Calculated properties

When bis(hexafluoroacetylacetonato)copper adsorbed on a full inhibitor layer of aniline (bound by aniline → C6H6N* + ½ H2; 1.9 per nm²), less one molecule per cell, on clean ruthenium (0001) surface (slab cell with a surface area of 1.57 nm²) is calculated with transition-state theory on rev-vdW-DF2//r²SCAN+rVV10 (remark: not checked against measurements; with estimated vibrations), the Arrhenius activation energy of molecular desorption at 250 °C is 3.42 eV, the log10 of the rate coefficient for molecular desorption in s⁻¹ at 150 °C is -19.4, the log10 of the rate coefficient for molecular desorption in s⁻¹ at 250 °C is -11.6 and the log10 of the rate coefficient for molecular desorption in s⁻¹ at 350 °C is -6.3.